DFT results

the CH₃CH(CH)NCHCNC(CH₃)CH₃* fragmentation step giving CH₃C(CH₃)NCCHN* + CH₃CHCH* on a CoSi₂(110) slab with an Co/Si mixed termination was studied in harmonic transition-state theory on rev-vdW-DF2 (remark: this method missed its lab check on barriers), where its log10(k_1/s⁻¹), forward step, T = 200 °C equals 6.2, its log10(k_1/s⁻¹), forward step, T = 300 °C equals 7.5, its log10(k_1/s⁻¹), forward step, T = 400 °C equals 8.4 and its log10 of the reverse rate constant in s⁻¹ at 300 °C, per site at unit coverages equals 2.9. the Ir(100) surface reaction Ir(cyclo[CH₂CHCHCHCHCH])(MeCp)* → Ir(MeCp)* + cyclo[CH₂CHCHCHCHCH]* was studied in harmonic transition-state theory on optB88-vdW//rev-vdW-DF2 (remark: the same calculation in rev-vdW-DF2 missed its lab check on barriers; a bond is so stretched that an adsorbate may be little more than its pieces; an adsorbate's ring lies on the surface, and has nearly left its metal; the barrier may be too low, as DFT didn't follow the whole path), where its log10(k_1/s⁻¹), forward step, T = 200 °C equals 8.6, its log10(k_1/s⁻¹), forward step, T = 300 °C equals 9.3 and its log10(k_1/s⁻¹), forward step, T = 400 °C equals 9.8. SiBr₂N(CH₃)₂* dissociation into SiBrN(CH₃)₂* and Br* on the Si-terminated C49-TiSi₂(021) surface (a < c < b) was studied in harmonic transition-state theory on r2SCAN+rVV10//rev-vdW-DF2 (remark: the same calculation in rev-vdW-DF2 missed its lab check on barriers), where its log10(k_1/s⁻¹), forward step, T = 200 °C equals 11.8, its log10(k_1/s⁻¹), forward step, T = 300 °C equals 11.9, its log10(k_1/s⁻¹), forward step, T = 400 °C equals 11.9 and its log10 of the reverse rate constant in s⁻¹ at 300 °C, per site at unit coverages equals 4.0. Within harmonic transition-state theory on RPBE//rev-vdW-DF2, AlH(N(CH₃)₂)* decomposition to AlH* and N(CH₃)₂* on the aluminum-terminated (10-11) surface of Ni₂Al₃ is found to have a log10(k_1/s⁻¹), forward step, T = 200 °C of 6.9, a log10(k_1/s⁻¹), forward step, T = 300 °C of 8.0, a log10(k_1/s⁻¹), forward step, T = 400 °C of 8.8 and a log10 of the reverse rate constant in s⁻¹ at 300 °C, per site at unit coverages of 4.9. Within harmonic transition-state theory on r2SCAN+rVV10//rev-vdW-DF2, AlClI* → AlCl* + I* on the Al-terminated NiAl(100) surface (remark: the same calculation in rev-vdW-DF2 missed its lab check on barriers; the saddle is mainly another motion than the bond's breaking) is found to have a log10(k_1/s⁻¹), forward step, T = 200 °C of 12.0, a log10(k_1/s⁻¹), forward step, T = 300 °C of 12.1, a log10(k_1/s⁻¹), forward step, T = 400 °C of 12.1 and a log10 of the reverse rate constant in s⁻¹ at 300 °C, per site at unit coverages of 5.5. adsorbed CH₃CHCH₂ → adsorbed CH₃CCH₂ + adsorbed H on η2-CuAl(001) with Al/Cu termination, lattice axes labelled so that b < c < a was studied in harmonic transition-state theory on rev-vdW-DF2 (remark: this method missed its lab check on barriers), where its log10(k_1/s⁻¹), forward step, T = 200 °C equals 1.6, its log10(k_1/s⁻¹), forward step, T = 300 °C equals 3.7, its log10(k_1/s⁻¹), forward step, T = 400 °C equals 5.1, its log10 of the reverse rate constant in s⁻¹ at 300 °C, per site at unit coverages equals 8.2 and its log10 of the reactive uptake coefficient per gas-surface collision at T = 300 °C equals -3.1. cyclo[CH₂CHCHCHCHCHCHCH]_ads → cyclo[CCHCH₂CHCHCHCHCH]_ads + H_ads at the rhodium (100) surface was studied in harmonic transition-state theory on optB88-vdW//rev-vdW-DF2 (remark: the same calculation in rev-vdW-DF2 missed its lab check on barriers), where its log10(k_1/s⁻¹), forward step, T = 200 °C equals 6.3, its log10(k_1/s⁻¹), forward step, T = 300 °C equals 7.5, its log10(k_1/s⁻¹), forward step, T = 400 °C equals 8.4 and its log10 of the reverse rate constant in s⁻¹ at 300 °C, per site at unit coverages equals 8.8. Within harmonic transition-state theory on rev-vdW-DF2, HCOOH* → CHOH* + O* on Ru(0001) precovered with 5.9 Cl/nm² (supercell area of 1.02 nm²) (remark: this method missed its lab check on clean surfaces' barriers) is found to have a log10(k_1/s⁻¹), forward step, T = 200 °C of 1.0, a log10(k_1/s⁻¹), forward step, T = 300 °C of 2.9 and a log10(k_1/s⁻¹), forward step, T = 400 °C of 4.3. Within harmonic transition-state theory on optB88-vdW//rev-vdW-DF2, the reaction Ni(CO)4* → Ni(CO)3* + CO* on Ni-terminated δ-Ni2Si(100) (axes b < a < c) precovered with 13.4 Si per nm² (supercell area of 1.05 nm²) (remark: the same calculation in rev-vdW-DF2 missed its lab check on clean surfaces' barriers; the surface itself rearranges; may be too fast, as any rise to the separated fragments isn't counted) is found to have a log10(k_1/s⁻¹), forward step, T = 200 °C of 8.3, a log10(k_1/s⁻¹), forward step, T = 300 °C of 9.0 and a log10(k_1/s⁻¹), forward step, T = 400 °C of 9.6. the reaction HfCp2(NH)Cl* + H* → HfCp2(NH)* + HCl* on Hf/N-terminated HfN(100) was studied in harmonic transition-state theory on optB88-vdW//rev-vdW-DF2 (remark: the same calculation in rev-vdW-DF2 missed its lab check on barriers; the barrier may be far too high, as the path may not begin at the reactant's lowest pose; the path's real top is probably higher; probably too high; only an estimate, as no saddle converged; a reactant or product has no intact minimum), where its log10 of the forward rate coefficient in s⁻¹ per surface site at 200 °C, for unit coverages of the reactants equals -24.4, its log10 of the forward rate coefficient in s⁻¹ per surface site at 300 °C, for unit coverages of the reactants equals -17.4 and its log10 of the forward rate coefficient in s⁻¹ per surface site at 400 °C, for unit coverages of the reactants equals -12.4. the loss of one H atom from adsorbed CH₃CH₂OH to the Mo(110) surface, leaving CH₃CHOH* and H*, at a N(CH₃)₂ precoverage of 4.5 per nm² (supercell area of 1.12 nm²) was studied in harmonic transition-state theory on optB88-vdW//rev-vdW-DF2 (remark: the same calculation in rev-vdW-DF2 missed its lab check on clean surfaces' barriers; the layer rearranges into a higher form than its reference, and a lower one may exist), where its log10(k_1/s⁻¹), forward step, T = 200 °C equals 4.0, its log10(k_1/s⁻¹), forward step, T = 300 °C equals 5.2, its log10(k_1/s⁻¹), forward step, T = 400 °C equals 6.1, its log10 of the reverse rate constant in s⁻¹ at 300 °C, per site at unit coverages equals 5.4 and its log10 of the reactive uptake coefficient at 300 °C, excluding site blocking by the layer equals -6.8. Within harmonic transition-state theory on r2SCAN+rVV10//rev-vdW-DF2, the reaction Ni(acac)* + H* → Ni* + Hacac* on Ni/Si-terminated NiSi(010) (axes b < a < c) (Hacac: acetylacetone (enol), acac: acetylacetonate) (remark: the same calculation in rev-vdW-DF2 missed its lab check on barriers; the saddle is only one stage's, and another may be higher; DFT didn't follow the whole path) is found to have a log10 of the forward rate coefficient in s⁻¹ per surface site at 200 °C, for unit coverages of the reactants of -0.5, a log10 of the forward rate coefficient in s⁻¹ per surface site at 300 °C, for unit coverages of the reactants of 2.2, a log10 of the forward rate coefficient in s⁻¹ per surface site at 400 °C, for unit coverages of the reactants of 4.1 and a log10 of the reverse rate constant in s⁻¹ at 300 °C, per site at unit coverages of -0.5. the reaction Cu(hfac)(cod)* → Cu(cod)* + hfac* on Al-terminated θ-CuAl2(001) precovered with 1.6 CH3CH(CH2)CH3 per nm² (1.83 nm² cell, cod: 1,5-cyclooctadiene, hfac: hexafluoroacetylacetonate) was studied in harmonic transition-state theory on optB88-vdW//rev-vdW-DF2 (remark: the same calculation in rev-vdW-DF2 missed its lab check on clean surfaces' barriers; the surface itself rearranges; an adsorbed state may be short-lived; it may split as it lands; the layer has a lower arrangement that the search missed; the layer rearranges into a lower form than its reference; no saddle was found on the path; may be too fast, as any rise to the separated fragments isn't counted), where its log10(k_1/s⁻¹), forward step, T = 200 °C equals 12.9, its log10(k_1/s⁻¹), forward step, T = 300 °C equals 13.0 and its log10(k_1/s⁻¹), forward step, T = 400 °C equals 13.1. the reaction ZrHCpCl2* → ZrCpCl2* + H* on Al-terminated D023-ZrAl3(110) was studied in harmonic transition-state theory on r2SCAN+rVV10//rev-vdW-DF2 (remark: the same calculation in rev-vdW-DF2 missed its lab check on barriers), where its log10(k_1/s⁻¹), forward step, T = 200 °C equals 8.7, its log10(k_1/s⁻¹), forward step, T = 300 °C equals 9.5, its log10(k_1/s⁻¹), forward step, T = 400 °C equals 10.1 and its log10 of the reverse rate constant in s⁻¹ at 300 °C, per site at unit coverages equals 10.6. Within harmonic transition-state theory on optB88-vdW//rev-vdW-DF2, the splitting of surface-bound Si₃H₈ into adsorbed SiH₃SiHSiH₃ and one hydrogen adatom on the silicon-terminated (110) face of Mo₃Si precovered with 7.4 bromine atoms per square nanometer (supercell area of 1.35 nm²) (remark: the same calculation in rev-vdW-DF2 missed its lab check on clean surfaces' barriers; it may split as it lands; the saddle has no imaginary mode on a rigid slab) is found to have a log10(k_1/s⁻¹), forward step, T = 200 °C of -3.4, a log10(k_1/s⁻¹), forward step, T = 300 °C of -1.1 and a log10(k_1/s⁻¹), forward step, T = 400 °C of 0.5. the decomposition of surface-bound CH₃CH₂I to surface-bound CH₃CHI and hydrogen adatom on W(110) was studied in harmonic transition-state theory on RPBE//rev-vdW-DF2 (remark: the path may rise further; only an estimate, as no saddle converged; a reactant or product has no intact minimum; further bonds break past the saddle), where its log10(k_1/s⁻¹), forward step, T = 200 °C equals 10.1, its log10(k_1/s⁻¹), forward step, T = 300 °C equals 10.4, its log10(k_1/s⁻¹), forward step, T = 400 °C equals 10.6 and its log10 of the reactive uptake coefficient per gas-surface collision at T = 300 °C equals -1.6. Within harmonic transition-state theory on r2SCAN+rVV10//rev-vdW-DF2, the formation of Rh(CH₂CHCH)(CO)₂* and H* from Rh(CH₂CHCH₂)(CO)₂* on the Al/Rh-terminated RhAl(110) slab with CH₃CH(CH₂)CH₃ preadsorbed at a surface density of 2.0 nm⁻² (supercell area of 1.01 nm²) (remark: the same calculation in rev-vdW-DF2 missed its lab check on clean surfaces' barriers; the layer rearranges into a higher form than its reference, and a lower one may exist; the barrier may be too high, as the path starts above the reactants' lowest state; may be too fast, as any rise to the separated fragments isn't counted) is found to have a log10(k_1/s⁻¹), forward step, T = 200 °C of 4.8, a log10(k_1/s⁻¹), forward step, T = 300 °C of 6.4 and a log10(k_1/s⁻¹), forward step, T = 400 °C of 7.5. the bond-breaking step SiF₂CH₃* → CH₃* + SiF₂* on the Mo/Si-terminated (110) slab of tetragonal MoSi₂ was studied in harmonic transition-state theory on RPBE//rev-vdW-DF2, where its log10(k_1/s⁻¹), forward step, T = 200 °C equals 1.3, its log10(k_1/s⁻¹), forward step, T = 300 °C equals 3.2, its log10(k_1/s⁻¹), forward step, T = 400 °C equals 4.5 and its log10 of the reverse rate constant in s⁻¹ at 300 °C, per site at unit coverages equals 9.1. Cl elimination from adsorbed SiCl₄ to adsorbed SiCl₃ on Si-terminated NbSi₂(10-12) already carrying 9.1 Cl/nm² (supercell area of 1.53 nm²) was studied in harmonic transition-state theory on rev-vdW-DF2 (remark: this method missed its lab check on clean surfaces' barriers; the surface itself rearranges; the layer rearranges into a lower form than its reference; the layer has a lower arrangement that the search missed; the barrier may be too high, as the path starts above the reactants' lowest state; counts from the reactant's rearranged layer; the top may be too high, as its layer is in a higher form than the reactant's; the search may have missed a lower arrangement of the layer; may include a further rebuilding of the surface; the barrier may be too low, as DFT didn't follow the whole path; may be too fast, as any rise to the separated fragments isn't counted), where its log10(k_1/s⁻¹), forward step, T = 200 °C equals -9.8, its log10(k_1/s⁻¹), forward step, T = 300 °C equals -5.8 and its log10(k_1/s⁻¹), forward step, T = 400 °C equals -3.0. Within harmonic transition-state theory on r2SCAN+rVV10//rev-vdW-DF2, the elementary step SiH₃Cl* → SiH₃* + Cl* on TaSi₂(10-12) (Si termination) with CH₃O pre-adsorbed at 7.9 per nm² (supercell area of 1.53 nm²) (remark: the same calculation in rev-vdW-DF2 missed its lab check on clean surfaces' barriers; the surface itself rearranges; an adsorbed state may be short-lived; it may split as it lands; the layer has a lower arrangement that the search missed; the search may have missed a lower arrangement of the layer; may include a further rebuilding of the surface; no saddle, and the path may rise further) is found to have a log10(k_1/s⁻¹), forward step, T = 200 °C of 7.4, a log10(k_1/s⁻¹), forward step, T = 300 °C of 8.4 and a log10(k_1/s⁻¹), forward step, T = 400 °C of 9.0. Within harmonic transition-state theory on r2SCAN+rVV10//rev-vdW-DF2, the reaction TiCpCl* → Ti(Cp)* + Cl* on Si/Ti-terminated Ti5Si3(0001) (remark: the same calculation in rev-vdW-DF2 missed its lab check on barriers; run without spin, with rev-vdW-DF2's change with spin added; the program warned about an electronic state) is found to have a log10(k_1/s⁻¹), forward step, T = 200 °C of 7.1, a log10(k_1/s⁻¹), forward step, T = 300 °C of 8.2, a log10(k_1/s⁻¹), forward step, T = 400 °C of 9.0 and a log10 of the reverse rate constant in s⁻¹ at 300 °C, per site at unit coverages of 2.7. Within harmonic transition-state theory on rev-vdW-DF2, the reaction CH3OH* → CH2OH* + H* on Si-terminated HfSi(210) (axes b < c < a) (remark: this method missed its lab check on barriers) is found to have a log10(k_1/s⁻¹), forward step, T = 200 °C of -0.7, a log10(k_1/s⁻¹), forward step, T = 300 °C of 1.5, a log10(k_1/s⁻¹), forward step, T = 400 °C of 3.1, a log10 of the reverse rate constant in s⁻¹ at 300 °C, per site at unit coverages of 7.7 and a log10 of the reactive uptake coefficient per gas-surface collision at T = 300 °C of -4.9. Within harmonic transition-state theory on r2SCAN+rVV10//rev-vdW-DF2, the reaction ZrCp2Cl2* + H* → ZrCp2Cl* + HCl* on Si-terminated ZrSi2(021) (axes c < a < b) (remark: the same calculation in rev-vdW-DF2 missed its lab check on barriers; a lower path, on which other bonds change too, may exist; the barrier may be far too high, as the path may not begin at the reactant's lowest pose) is found to have a log10 of the forward rate coefficient in s⁻¹ per surface site at 200 °C, for unit coverages of the reactants of -7.5, a log10 of the forward rate coefficient in s⁻¹ per surface site at 300 °C, for unit coverages of the reactants of -3.9, a log10 of the forward rate coefficient in s⁻¹ per surface site at 400 °C, for unit coverages of the reactants of -1.4 and a log10 of the reverse rate constant in s⁻¹ at 300 °C, per site at unit coverages of 10.6.